Simulation summary

r2SCAN+rVV10 predicts that monoclinic Ba-Sc-Bi compound Ba3ScBi3 (P21/c) has an elastic constant C46 of 0.6 GPa.
r2SCAN predicts that tetragonal lanthanum tantalum rhodium arsenide La2TaRh3As4 (P-4m2) has a modulus of rigidity of 38.5 GPa, a Young's modulus (Y) of 106 GPa, a lateral contraction ratio ν of 0.37, a mass density of 9.20 g/cm^3, a hydrostatic bulk modulus of 135 GPa and a universal anisotropy factor AU of 0.10.
r2SCAN predicts that monoclinic Na2 O7 P2 Pd1 (C2/c) has a K0 of 48 GPa.
r2SCAN predicts that metanatrolite (Na2Al2Si3O10) (C2) has a modulus of rigidity of 32.3 GPa, a Young's modulus (Y) of 77.9 GPa, a lateral contraction ratio ν of 0.21, a mass density of 2.69 g/cm^3, a hydrostatic bulk modulus of 43.4 GPa and a universal anisotropy factor AU of 0.57.
r2SCAN predicts that Sc3OsC4 (C2/m) has a N(EF) with SOC of 0.20 per eV per atom and a spin-orbit-corrected cohesive energy E_coh of 6.84 eV atom⁻¹.
r2SCAN+rVV10 predicts that rhombohedral rubidium potassium gold phosphide RbK2Au3P2 (R-3m) has a computed lowest direct bandgap of 1.32 eV and a computed Eg^SOC of 1.07 eV.
r2SCAN gives cubic Mn-Rh-Zn compound MnRh2Zn (Fm-3m) a formation enthalpy of -0.46 eV atom⁻¹.
r2SCAN predicts that tetragonal Mg-Ag-Au compound Mg3AgAu12 (P4/mmm) has a 4d-projected electron count per Ag site in the occupied bands of 9.9, a centre of gravity of the occupied Ag 4d states with respect to the Fermi energy of -4.58 eV, a 5d-projected electron count per Au site in the occupied bands of 9.8 and a centre of gravity of the occupied Au 5d states with respect to the Fermi energy of -4.70 eV.